compound  symmetry  case  functional  q_Bader(Li) [e]  local magnetic moment on Li [μ_B]  Ω_rel [Å3]  minimum Li-C distance [Å]
Mo₂C  Pbcn, orthorhombic  Li substitutional on Mo (Li(Mo))  r2SCAN meta-GGA  0.86  0  -1.8  2.09